{"formula": "MnCrO4", "sg": "P2/c", "xc": "r2SCAN+U", "m(Mn) [μB]": 2.69, "m(Cr) [μB]": 1.83}
{"formula": "C18H10ClN3O3", "sg": "P-1", "xc": "r2SCAN+rVV10", "electron effective mass at 13° from the a axis [mₑ]": 3.3, "electron effective mass at 20° from the b axis [mₑ]": 11}
{"formula": "Zr2CuSi2", "sg": "C2/m", "xc": "r²SCAN", "unscreened Drude plasma energy [eV]": 3.26, "minimum unscreened ħω_p over polarizations [eV]": 2.86, "energy of the lowest-lying plasmon [eV]": 18.02, "solar absorptance at zero transmittance [%]": 48, "T_vis of a 10 nm film [%]": 24, "hyperbolic spectral bandwidth Δ(ħω) [eV]": 0.00}
{"formula": "tetragonal BiCoO3", "sg": "P4mm", "xc": "r2SCAN+U", "G-modulus [GPa]": 39.2, "Young's modulus [GPa]": 102, "negative ratio of transverse to axial strain": 0.31, "mass density [g/cc]": 7.95, "bulk modulus (K) [GPa]": 82.4, "elastic anisotropy index Aᵁ": 2.0}
{"formula": "Ra2ZnSb2", "sg": "Ibam", "xc": "HSE", "calculated Eg (direct) [eV]": 1.10, "calculated band gap with SOC [eV]": 0.78, "calculated smallest same-k valence-to-conduction gap with SOC [eV]": 0.92}
{"formula": "Ba2RhCu", "sg": "Amm2", "xc": "r²SCAN", "CIELAB lightness L*": 74, "CIE 1976 a* coordinate": -1, "b*": -2, "chroma (C*ab)": 2}
{"formula": "CaSe2", "sg": "C2/c", "xc": "r2SCAN+rVV10", "density-of-states mass of conduction electrons [mₑ]": 2.5, "Nc at 300 K [cm⁻³]": 1e+20, "CB1–CB2 separation [eV]": 0.21, "effective mass (holes) [mₑ]": 0.96, "m*_DOS,h [mₑ]": 2.0, "hole effective density of states (Nv) at 300 K [cm⁻³]": 7e+19}
{"formula": "C6H12CoN8O8", "sg": "P-1", "xc": "r2SCAN+rVV10", "incompressibility [GPa]": 21}
{"formula": "Ca3Pt3Ga8", "sg": "C2/m", "xc": "r²SCAN", "ρλ product along the least favorable axis [×10⁻¹⁶ Ω m²]": 41.5}
{"formula": "Ca2ZnSbN", "sg": "P4/mmm", "xc": "r²SCAN", "G-modulus [GPa]": 49.7, "Young's modulus [GPa]": 121, "negative ratio of transverse to axial strain": 0.21, "mass density [g/cc]": 4.66, "bulk modulus (K) [GPa]": 69.3, "elastic anisotropy index Aᵁ": 0.33}
{"formula": "La5Zn2Ga", "sg": "I4/mcm", "xc": "r²SCAN", "Bader partial charge averaged over La sites [e]": 0.90, "Bader partial charge averaged over Zn sites [e]": -1.31, "Bader partial charge averaged over Ga sites [e]": -1.89}
{"formula": "Mo2Cu3Ga8", "sg": "I-43d", "xc": "r²SCAN", "calculated electronic band gap [eV]": 0.00}
{"formula": "MgAu3Zn", "sg": "P21/m", "xc": "r²SCAN", "mean Bader atomic volume of magnesium [Å³]": 5.5, "mean Bader atomic volume of gold [Å³]": 21.8, "mean Bader atomic volume of zinc [Å³]": 12.5}
{"formula": "Na2Ag2ThTe4", "sg": "C2/m", "xc": "r2SCAN with spin–orbit coupling", "VB spin splitting [meV]": 0.00, "coefficient α of the SOC-induced valence-band spin splitting [eV Å]": 0.00, "conduction band spin-splitting energy [meV]": 0.00, "spin-splitting parameter α of the conduction band [eV Å]": 0.00}
{"formula": "reidite (ZrSiO4)", "sg": "I41/a", "xc": "GW (G₀W₀@r2SCAN)", "calculated Eg (direct) [eV]": 6.81, "QP weight at the VBM": 0.79, "QP renormalization factor Z_CBM": 0.81, "calculated band gap with SOC [eV]": 6.69, "calculated smallest same-k valence-to-conduction gap with SOC [eV]": 6.80, "observed": "ZrSiO4 (phase not stated): band gap 6.5 eV (approximate)"}
{"formula": "C21H16NOP", "sg": "P-1", "xc": "r2SCAN+rVV10", "hole effective mass along a direction 14° from [11−1] [mₑ]": 7.2, "mh at 14° to [100] [mₑ]": 8.8, "hole effective mass along a direction 14° from [011] [mₑ]": 18}